Simulation summary

Compound  Symmetry  Case  Functional  Remark  Result
diamond cubic elemental silicon  -  vacancy neighboring antimony on a lattice site, charge -1, atom: Sb with 6 Si at 2.82 to 2.83 Å, part of the defect  HSE06 ΔSCF on r²SCAN geometries  such values missed their lab check, which had only other elements; the ground state's spin is unsure; one k-point can split like atoms by about 0.3 eV  Sb 3d binding energy minus that of antimony substituting for silicon in charge state +1 -0.77 eV
hexagonal lanthanum sesquioxide  P-3m1  antimony at the lanthanum position, charge -2, on the O site with 4 La at 2.37 to 2.45 Å, atom: Sb with 3 O at 2.17 to 2.30 Å, part of the defect  HSE06 ΔSCF on r²SCAN geometries  such values missed their lab check, which had only other elements  Sb 3d binding energy minus that of antimony substituting for lanthanum in charge state +2 -2.22 eV
rutile tin(IV) oxide  -  tin monovacancy neighboring antimony at the tin position, charge -3, atom: Sb with 6 O at 1.89 to 2.07 Å, part of the defect  HSE06 ΔSCF on r²SCAN geometries  such values missed their lab check, which had only other elements  Sb 3d binding energy minus that of antimony substituting for tin in charge state +1 -1.92 eV
beta-Ga2O3  C2/m  Sb on Ga's site, charge 0, on the Ga site with 6 O at 1.94 to 2.07 Å, atom: Sb with 6 O at 2.12 to 2.37 Å, part of the defect  PBEsol ΔSCF on r²SCAN geometries  such values missed their lab check, which had only other elements  Sb 3d binding energy minus that of antimony substituting for gallium in charge state +2 -2.35 eV
beta-trisilicon tetranitride  -  antimony at the nitrogen position, charge 0, on the N site with 3 Si at 1.73 to 1.74 Å, atom: Sb with 4 Si at 2.34 to 2.91 Å and 4 N at 2.83 to 2.88 Å, part of the defect  HSE06 ΔSCF on r²SCAN geometries  such values missed their lab check, which had only other elements  Sb 3d binding energy minus that of antimony substituting for silicon in charge state +1 -4.47 eV
m-zirconium(IV) oxide  -  antimony at the zirconium position, charge -1, atom: Sb with 7 O at 2.04 to 2.60 Å, part of the defect  r²SCAN ΔSCF  such values missed their lab check, which had only other elements  Sb 3d binding energy minus that of antimony substituting for zirconium in charge state +1 -1.87 eV; initial-state component of the Sb 3d XPS chemical shift, referenced to antimony substituting for zirconium in the +1 charge state -1.98 eV; final-state contribution to the Sb 3d core-level shift relative to Sb on the Zr site in charge state +1 0.11 eV
germanium-I  -  antimony on a lattice site neighboring carbon on a lattice site, at the measured lattice, charge +1, atom: Sb with 1 C at 2.27 Å and 3 Ge at 2.67 Å, part of the defect  HSE06 ΔSCF on r²SCAN geometries  such values missed their lab check, which had only other elements; one k-point can split like atoms by about 0.3 eV  Sb 3d binding energy minus that of antimony substituting for germanium in charge state +1 0.31 eV
α-aluminum(III) oxide  R-3c  antimony at the aluminum position, charge -2, atom: Sb with 3 O at 2.10 Å, part of the defect  HSE06 ΔSCF on r²SCAN geometries  such values missed their lab check, which had only other elements  Sb 3d binding energy minus that of antimony substituting for aluminum in charge state +2 -5.95 eV